HSEsol predicts that Tl2Nb3Br9 [C2/m, No. 12] has a magnetic moment per atom of 0.00 μB per atom. r²SCAN gives Y2O3 [R3, No. 146] a calculated density of 4.19 g/cc and a cohesion energy of 6.92 eV atom⁻¹. Experimentally, Y2O3 (Ia-3) has a cohesive energy of 7.257 eV per atom (heats of formation). Experimentally, Y2O3 (cubic, Ia-3) has a density of 5.03 g/cm³ (theoretical density). r2SCAN+rVV10 predicts that a (11-1)-oriented ZnGeSb2 surface [P21/c, No. 14] (remark: perhaps lowered by a distortion) has a surface energy per unit area of 0.45 J m⁻². r²SCAN predicts that CaIr2O5 [C2/m, No. 12] has a formation energy from the elements of -1.39 eV atom⁻¹. r²SCAN gives Co2GaAs [P21, No. 4] a largest atom-resolved magnetic moment of 1.07 Bohr magnetons, a magnetization of 0.00 T and an absolute spin polarisation at the Fermi level of 0.00 %. r²SCAN gives PtV2O6 [P42/mnm] a V/N of 10.2 A^3/atom. r²SCAN gives TaFe3 [P4/mmm, No. 123] a V/N of 13.1 A^3/atom. r²SCAN predicts that a (100)-oriented SbSI surface [Pnma, No. 62] has a surface energy per unit area of 0.09 J m⁻². HSE gives MnAl2O5 [Cmcm, No. 63] a formation energy from the elements of -2.54 eV atom⁻¹. r2SCAN+rVV10 gives SiTe3 [P21/c, No. 14] a formation energy from the elements of -0.02 eV atom⁻¹. HSE gives BaTcO3 [Pm-3m, No. 221] a magnetic moment per atom of 0.00 μB per atom. r2SCAN+rVV10 predicts that BiSi2Se6 [P21, No. 4] has a magnetic moment per atom of 0.00 μB per atom. r2SCAN+U+rVV10 gives CoInF7 [C2221, No. 20] a calculated density of 4.69 g/cc and an energy relative to the most stable decomposition products of 35 meV atom⁻¹. r²SCAN predicts that defect-spinel Al2S3 has a V/N of 18.6 A^3/atom. r2SCAN+U gives schafarzikite-type CoAs2O4 a formation energy from the elements of -1.36 eV atom⁻¹. r²SCAN gives PtBe [P213, No. 198] a formation energy from the elements of -0.65 eV atom⁻¹.